Simulation summary

formula & space group & case & method & EA [eV] \\
\hline
ordered Sn$_{0.5}$Si$_{0.5}$O$_{2}$(010) slab & Cmmm, No. 65 & 12.9 Å thin film & PBEsol & 5.82 \\